Pb4SnSSe4 (space group I4/m), (100) surface, 19.1 Å film
functional: DFT-LDA
calculated band gap E_g: 0.66 eV

Zr3Zn4In2 (space group No. 12), (110) facet, 7.9 Å thick film
functional: HSE06 hybrid DFT
calculated band gap E_g: 0.00 eV

TiV2 (space group No. 139), (110) facet, 8.6 Å thick film
functional: HSEsol
calculated band gap E_g: 0.00 eV

CuGeNO (space group Pmc21), (010) surface, 6.7 Å film
functional: DFT (PBEsol)
calculated band gap E_g: 0.92 eV

Mg3IrCu (space group No. 63), (110) facet, 8.6 Å thick film
functional: r2SCAN meta-GGA
calculated band gap E_g: 0.00 eV

Eu3Bi2S4F4 (space group No. 139)
functional: r2SCAN+D3(BJ)
calculated band gap E_g: 0.00 eV

Sb2CrS6 (space group No. 12)
functional: HSE06 hybrid DFT
calculated band gap E_g: 0.00 eV

NbV5W4 (space group No. 123), (110) facet, 8.6 Å thick film
functional: MS-B86bl
calculated band gap E_g: 0.00 eV